DFT results

Crystal, Space group, Functional, Result
C10H14O, Cmc21, r²SCAN+rVV10, "a-axis hole effective mass 1.7 m_0; c-axis hole mass mh,c 3.3 m_0; effective mass of holes in the b direction 22 m_0"
Ca2PdSnO6, P21/c, DFT (r2SCAN), m* of holes at 6° from the normal to (001) 3.0 m_0; hole mass mh (⊥ to that direction) 2.1 m_0
tetragonal AgIn2LiSe4, I-4, r²SCAN+rVV10, "ab-plane hole mass 0.97 m_0; c-axis hole mass mh,c 1.0 m_0"
monoclinic CsN2P, C2/c, DFT (r2SCAN), "c-axis hole mass mh,c 0.81 m_0; effective hole mass mh along the reciprocal axis a* 6.6 m_0"